Computed values

compound  symmetry  system  functional  remark  result
GaN(000-1):H  -  reaction H(g) + H* → H2(g) (abstraction by a radical) at a surface N atom, H coverage of 3/4 monolayer, surface supercell of 1.05 nm²  transition-state theory on rev-vdW-DF2//r2SCAN+rVV10  r2SCAN+rVV10 missed its lab check on barriers  log rate (base 10, s⁻¹ per free site) with the gas at 1 Torr as the initial state, at 700 °C 5.5
t-phase ZrO<sub>2</sub> (P42/nmc) with 9.38% Co (cation-site basis) and 4.69% compensating O vacancies (O-site basis)  -  zero pressure, one Zr<sub>29</sub>Co<sub>3</sub>O<sub>61</sub> SQS  DFT-LDA  not checked against measurements  shortest edge length of the pseudo-cubic unit cell 5.014 angstrom; intermediate pseudocubic lattice constant 5.020 angstrom; long-axis lattice parameter of the pseudocubic cell 5.075 angstrom
clean Si(001)-(2×1)  -  reaction Si3H8(g) → SiH(SiH3)2* + H* (dissociative adsorption) at the two atoms of one dimer (bare Ge and bare Ge), surface supercell of 2.36 nm²  HSE06-D3(BJ)//r2SCAN+rVV10  not checked against measurements  ΔE<sub>ads</sub> before reaction (negative if bound) -1.04 eV; E<sub>rxn</sub> (product vs. separated reactants) -2.48 eV
periclase (magnesium oxide)  -  Cu<sub>i</sub>  r2SCAN with HSE06 band edges  a lower state may be missing; such peaks were too low in GaN  peak emission energy E<sub>em</sub> for electron capture at charge +2 (if radiative) 4.19 eV
α-cristobalite SiO2(101) with 4.9 single silanols per nm²  -  C atom (in a molecule with no bond to the surface; bonded to 3 H and C) of intact adsorbed BuOH, coverage 0.61 per nm²  PBEsol ΔSCF on r2SCAN+rVV10 geometries  its lab check passed, but had no case like this  binding energy E<sub>b</sub> of the carbon 1s level with respect to the vacuum level of the surface without adsorbates (calibrated to one measured line) 290.26 eV
the gas-phase dissociative ionization e⁻ + GeH(OH)2 → Ge(OH)2 + H⁺ + 2 e⁻  -  -  PBE0-D3(BJ)//ωB97X-D3(BJ)  not checked against measurements  minimum energy thermochemically required for the reaction at 0 K 14.74 eV
ZrO<sub>2</sub>:Al (Pca2₁, Al on 12.5% of cation sites, 3.12% of O sites vacant for charge balance), dopants filling adjacent (010) cation planes in turn  -  Zr<sub>28</sub>Al<sub>4</sub>O<sub>62</sub> supercell, zero stress  hybrid DFT (HSE06)  not checked against measurements; the polar phase is strongly distorted  lattice constant a 5.228 angstrom; cell parameter b 5.014 angstrom; c lattice parameter 5.062 angstrom
adsorbed CH<sub>3</sub>CH(CH<sub>3</sub>)NC(CH<sub>3</sub>)O on Co(0001)  -  -  RPBE//rev-vdW-DF2  the same calculation in rev-vdW-DF2 missed its lab check  ΔE<sub>f</sub> [CH<sub>4</sub>(g)/H<sub>2</sub>O(g)/NH<sub>3</sub>(g)/H<sub>2</sub>(g) reference] 5.66 eV
organosilicate glass (SiCOH) with two methyl groups to three Si (modelled as Si27C18O45H54)  -  reaction Si-CH3 + H2O → Si-OH + CH4 of one molecule with one Si-CH3 bond, at one 1.83 Å bond picked as typical, with the attacked Si bonded to 3 O and 1 C, and the leaving C to 3 H and 1 Si at angles of 108°, 111° and 113° to the bond, with the molecule beside it, before it reacts  r2SCAN+rVV10  the glass is a bond-switching model  Bader atomic charge Q of the attacked silicon centre 3.15 e; leaving C Bader charge -0.79 e; q<sub>Bader</sub>(O of the molecule) -1.27 e; QTAIM charge of the transferred H atom 0.63 e
diamond (carbon)  -  Rh<sub>C</sub>, defect charge +1, conc. 1E20 cm-3, temp. 300 K, relaxation-time approx., w/o free-carrier scattering  r2SCAN + T-matrix and Boltzmann transport  this method missed its lab check on dopants that give free carriers  upper cutoff frequency for 50% of the cumulative phonon thermal conductivity 13 THz; cutoff phonon mean free path for 50% accumulation of κ<sub>lat</sub> 160 nm
Co<sub>2</sub>Si<sub>2</sub>Zr  I4/mmm  after r2SCAN structural relaxation  HSE06 + Boltzmann transport with a constant relaxation time  the same calculation in r2SCAN missed its lab check on Hall coefficients for a constant mean free path  ordinary Hall coefficient for B ∥ a and ω<sub>cτ</sub> ≪ 1 at 295 K (R<sub>H</sub> < 0 for electrons) 1.44 ×10⁻¹⁰ m³/C; ordinary Hall resistivity per unit field ρ<sub>H</sub>/B at 295 K for weak B along c (negative for electron-like conduction) 0.678 ×10⁻¹⁰ m³/C; direction-averaged ordinary low-field Hall coefficient R<sub>H</sub> at 295 K (negative for electrons) 1.19 ×10⁻¹⁰ m³/C
wurtzite Al0.75Sc0.25N with Ca on 4.17% of the cation sites and O on 4.17% of the anion sites  -  stress-free, one quasi-random Al34Sc12Ca2N46O2 cell  r2SCAN+rVV10  -  ε<sub>⊥</sub>^S (static, E ⊥ c) 9.15; static relative permittivity ε<sub>r</sub> along c at constant strain 12.42
monoclinic hafnium oxide  -  N<sub>O</sub>-H<sub>i</sub>, charge -1, spin 1/2, on the O site with 3 Hf at a mean 2.08 Å, about C1 symmetry, nucleus: N with 1 H at 1.03 Å and 3 Hf at 2.10 to 2.17 Å, part of the defect, 2.15 Å from the atom with the most spin  DD-PBE0 on HSE06 geometries  this charge is never the stable one  isotropic hyperfine parameter A<sub>iso</sub> of ¹⁴N -0.14 MHz; axial part b of the ¹⁴N hyperfine interaction (A∥ = a<sub>iso</sub> + 2b) -0.13 MHz; ¹⁴N nuclear quadrupole coupling constant 2.77 MHz; integrated spin magnetization in the atom's Voronoi volume 0.005 electrons
polar orthorhombic (Pca21) HfO<sub>2</sub> with Nb on 6.25% of the cation sites and N on 3.12% of the anion sites  -  zero stress, single Hf<sub>30</sub>Nb<sub>2</sub>O<sub>62</sub>N<sub>2</sub> SQS, homogeneous polarization switching via Pbcm, O ions crossing the cation planes  r2SCAN+rVV10  -  volume per cation at the transition state 32.32 Å³; calculated E<sub>gap</sub> (at the transition state) 3.62 eV
amorphous Si<sub>2</sub>N<sub>2</sub>O functionalized with NH<sub>2</sub> at 1.7/nm², OH at 3.4/nm² and NH at 3.4/nm²  -  inhibitor layer of butanethiol (bound by BuSH + NH2* → C4H9S* + NH3), A = 1.18 nm², θ = 0.8 molecules nm⁻²  r2SCAN+rVV10  one patch of a glass that a learned potential made; the slab has a lower form; this layer may not form  mean interatomic distance of the S-Si bonds to the surface 2.12 angstrom; mean Q<sub>Bader</sub> of a molecule's largest adsorbed fragment -0.71 e; change in the cell's dipole moment from the uninhibited surface (positive if its positive end points outward) -0.09 e Å
4H-silicon carbide  -  P<sub>Si</sub>-Vac<sub>C</sub>, 4H polytype, charge 0, spin 1/2, on the quasi-cubic site of C and the quasi-cubic site of Si, about Cs symmetry, nucleus: Si with 3 C at 1.89 Å, with the most spin  r2SCAN on HSE06 geometries  -  integrated spin magnetization in the atom's Voronoi volume 0.397 electrons
LuPd2Sn  Fm-3m  r2SCAN structure  DFT (r2SCAN)  -  ρ₀λ product (constant mean free path approximation) 13.8 ×10⁻¹⁶ Ω m²
CrB-type strontium monosilicide  -  r2SCAN-relaxed structure, c < a < b  LAK  -  Sharvin conductance per unit area through the (001) plane 0.186 ×10¹⁵ S/m²; Sharvin conductance per unit area through the (100) plane 0.126 ×10¹⁵ S/m²; Sharvin conductance per unit area through the (010) plane 0.0805 ×10¹⁵ S/m²; Sharvin conductance per unit area through the (110) plane 0.123 ×10¹⁵ S/m²; Sharvin conductance per unit area through the (101) plane 0.166 ×10¹⁵ S/m²; Sharvin conductance per unit area through the (011) plane 0.178 ×10¹⁵ S/m²
a-InGaZnO<sub>4</sub> (cooling rate 270 K/ps)  -  O atom (neighbours Ga at 1.91 Å (which has 4 O), Zn at 1.94 Å (3 O), Zn at 2.02 Å (3 O), Zn at 2.21 Å (6 O); 3.03 Å from the defect) at an O vacancy (charge 0; the missing O was bonded to 1 In, 1 Ga and 2 Zn; nearest metals Ga at 1.5 Å, In at 1.9 Å, Zn at 2.2 Å, Zn at 2.5 Å and In at 3.5 Å), smeared by 1 eV, energy axis anchored to the peak position measured for ZnO  LAK with a full core hole on r2SCAN geometries  such values missed their lab check; a learned potential made the glass  rising-edge energy at 0.25 Mb in the O K-edge absorption spectrum 532.08 eV; normalized first moment of the O K-edge XAS spectrum over 528–548 eV 538.42 eV; oxygen K-edge absorption peak energy (1st of 3 peaks) 533.2 eV; O K-edge XAS peak position (peak 2 of 3) 535.8 eV; O K-edge absorption peak energy (3rd of 3 peaks) 537.6 eV
cyclo[C(CHCH<sub>3</sub>)CHCHCHCHCH]_ad + O_ad → cyclo[C(CHCH<sub>2</sub>)CHCHCHCHCH]_ad + OH_ad on the (10-11) surface of Ru  -  -  optB88-vdW//rev-vdW-DF2  the same calculation in rev-vdW-DF2 missed its lab check  E<sub>a</sub> relative to separately adsorbed reactants 1.33 eV
SiO_ads → O_ads + Si_ads step on the Si-terminated NiSi<sub>2</sub>(111) surface  -  -  r2SCAN+rVV10//rev-vdW-DF2  not checked against measurements  reaction energy relative to isolated adsorbed species, without coadsorbate interactions 1.23 eV
AlMe3 adsorbed on bare Ge(111), with adatoms and rest atoms (2×2)  -  coverage 0.60 × 10¹⁴ cm⁻², molecular state  r2SCAN+rVV10  this method missed its lab check; counts from the monomer, though the vapour can be largely dimers; at best metastable, as a reacted form is lower in r2SCAN+rVV10  adsorption energy, defined as E(adsorbate/surface) − E(surface) − E(free adsorbate) -0.96 eV
hydroxylated monoclinic ZrO<sub>2</sub>(-111) facet bearing 4.5 bridging OH groups per square nanometer  -  inhibitor layer of butylphosphonic acid (bound by BuPO3H2 + OH* → PC4H10O3* + H2O), supercell area of 1.33 nm²  r2SCAN+rVV10  this method missed its lab check on layers' densities and losses  saturation coverage, until sites run out or further molecules gain over 1.0 eV less than the first 4.5 molecules per nm²
Sb_5/α-Al<sub>2</sub>O<sub>3</sub>(0001) (clean surface)  -  lowest-energy flat-lying configuration  r2SCAN+rVV10  the flat form isn't level  shortest Sb-Sb distance in the cluster 2.79 angstrom; d<sub>min</sub>(O_surf) 2.18 angstrom; Q<sub>Bader</sub> of the cluster 0.00 e; net Hirshfeld spin moment of the cluster 0.8 μB; adhesion energy relative to the free cluster frozen in its supported geometry (positive = bound) 3.18 eV
Ge-doped β-Ga<sub>2</sub>O<sub>3</sub> (C2/m, 1.67% of Ga sites substituted, 6.3×10²⁰ cm⁻³)  -  charge-neutral periodic doping, site bonded to 4 oxygen atoms, cell fixed to the undoped r2SCAN lattice, dopant site symmetry m, no spin-orbit interaction  DFT (r2SCAN)  not checked against measurements; another form is close in energy, and other methods may prefer it  number of conduction electrons per impurity atom 1
reaction Ir(MeCp)(chd)* → Ir(cyclo[CH2CHCHCHCHCH])(MeCp)* + H* on Ir(111)  -  chd: 1,3-cyclohexadiene  harmonic transition-state theory on RPBE//rev-vdW-DF2  -  log10 of the reverse rate constant in s⁻¹ at 300 °C, per site at unit coverages 3.3; log10 of the reactive sticking coefficient at 300 °C -10.1
non-crystalline SiCN hydrogenated to 21 at.% H (cell formula Si<sub>46</sub>N<sub>32</sub>C<sub>26</sub>H<sub>28</sub>)  -  reaction Si-N + NH3 → Si-NH2 + H-N of one molecule with one Si-N bond, one typical scissile bond of 1.73 Å, first coordination shell of the attacked Si: 1 H, 2 N, 1 C, of the leaving N: 3 Si at 123° and 126° from the bond  transition-state theory on r2SCAN+rVV10  not checked against measurements; the glass is a bond-switching model; other bonds change too; includes the molecule's move from another atom, where it may react more easily; the attacked bond doesn't fully break; no tunnelling or back reaction  base-10 logarithm of the ZPE-inclusive rate prefactor in s⁻¹ at 25 °C 15.4; base-10 logarithm of the ZPE-inclusive rate prefactor in s⁻¹ at 400 °C 14.2; base-10 logarithm of the ZPE-inclusive rate prefactor in s⁻¹ at 900 °C 13.8
aqueous half-reaction [SnCl3(OH)3]²⁻ + 2 H⁺ + 2 e⁻ ⇌ [SnCl3(OH)]²⁻ + 2 H2O  -  -  ωB97M-V/SMD//B3LYP-D4 with 12 explicit outer waters  the method's mean absolute error on like measurements is 0.19 V; a species often fell apart among outer waters  E°_red (vs. SHE) 0.18 V
splitting of adsorbed SiCl<sub>3</sub>N(C(CH<sub>3</sub>)(NCH<sub>3</sub>))(CH<sub>3</sub>) into surface-bound SiCl<sub>3</sub> and N,N'-dimethylacetamidinate fragments on the CoSi(100) face terminated by both cobalt and silicon  -  Me-amd: N,N'-dimethylacetamidinate  optB88-vdW//rev-vdW-DF2  the same calculation in rev-vdW-DF2 missed its lab check; a lower, chelated state may have been missed; DFT didn't follow the whole path  E<sub>TS</sub> − E<sub>IS</sub>, with the adsorbed reactant as initial state 0.26 eV
a-InGaZnO (In:Ga:Zn = 4:1:1)  -  In atom (bonded to 5 O at 2.07 to 2.25 Å), defect-free, melt-quenched sample 1  HSE06 on r2SCAN geometries  such values missed their lab check, which had only other elements; a learned potential made the glass  ¹¹⁵In C_Q -228 MHz
elementary step CH<sub>3</sub>CO* → CH<sub>3</sub>C* + O* at the Al/Rh-terminated (110) surface of RhAl  -  -  RPBE//rev-vdW-DF2  -  E<sub>TS</sub> − E<sub>IS</sub>, with the adsorbed reactant as initial state 1.38 eV
AlH<sub>2</sub>Br* → AlH<sub>2</sub>* + Br* on the Al-terminated Al<sub>3</sub>Ti(110) surface  -  -  rev-vdW-DF2  this method puts whole depositions too far uphill  reaction energy relative to isolated adsorbed species, without coadsorbate interactions 0.24 eV